First-principles data

Compound, Space group, System, Theory, Remark, Ionization potential (IP) [eV]
ordered Cs₀.₅Li₀.₅I, P4/nmm, "(001) face, 10.5 Å film", PBEsol+SOC, -, 5.29
Ga₂Te₅, C2/m, "isolated sheet, 2 layers", HISS, -, 5.33
CuGeO₃, -, "neutral vacant germanium site in a sheet, 30-atom cell", r²SCAN, not the ground state; doubtful, 6.97
KLiZnTe2, C2/m, "(110) surface, 8.3 Å film", GGA-PBEsol, -, 4.62
plumboselite (Pb₃SeO₅), Cmc2₁, "isolated sheet, 1 layer", HLE16, -, 6.43
RbSnCl₂I, P2₁/m, "(110) face, 9.2 Å film", DFT-LDA, -, 6.31
NaAg₄Cl₅, I4/mmm, "(100) face, 7.7 Å film", mTASK, -, 5.45
tetragonal AgTaO₃, -, "(101) face, 4.8 Å film", HSE, "doubtful: the cells may differ in a second way, such as a distortion that only some of them made, so their differences needn't come from the stated change", 7.01
Y₂CN₂O₂, P3̄m1, "(112̄0) face, 9.2 Å film", GGA-PBEsol, -, 4.64
PbTi₂O₅, Pmmn, "(100) face, 9.3 Å film", HSE, -, 6.19
ordered ZnS₀.₂Te₀.₈, Imm2, "(100) face, 8.4 Å film", vdW-DF2, -, 5.63
CdBr₂, R3̄m, "isolated sheet, 2 layers", HSE12s, -, 8.21
PtSe₂Br₂, -, "neutral vacant selenium site in a sheet, 20-atom cell", HSE, doubtful, 6.58
GeS, -, sheet, GGA-PBEsol, doubtful, 6.53
ordered In₀.₇₅Ga₀.₂₅P₀.₂₅Sb₀.₇₅, Cm, "(010) face, 4.4 Å film", r²SCAN, -, 5.14
ordered Sc₀.₅In₀.₅N, P3m1, "(112̄0) face, 7.1 Å film", HSE, -, 5.08